diamond (C), Al–vacancy pair, charge -1, spin 1, about D3d symmetry, nucleus: C with 4 C at 1.52 to 1.55 Å, 1.52 Å from the atom with the most spin, mean of 6 alike by PBEsol on HSE06 geometries → isotropic ¹³C hyperfine coupling constant -3.31 MHz, ¹³C anisotropic hyperfine parameter b (A∥ = a + 2b) 0.44 MHz, integrated spin magnetization in the atom's Voronoi volume 0.001 electrons
4H-SiC in P63mc, vanadium (V, which isn't a vacancy) on Si's site next to interstitial H, 4H polytype, charge -1, spin 1/2, on the hexagonal site of Si, about Cs symmetry, nucleus: C with 3 Si at 1.85 Å and 1 V at 2.07 Å, 2.07 Å from the atom with the most spin by PBEsol on HSE06 geometries (remark: a mean over unlike nuclei or directions) → isotropic ¹³C hyperfine coupling constant -11.3 MHz, ¹³C anisotropic hyperfine parameter b (A∥ = a + 2b) -1.48 MHz, integrated spin magnetization in the atom's Voronoi volume 0.013 electrons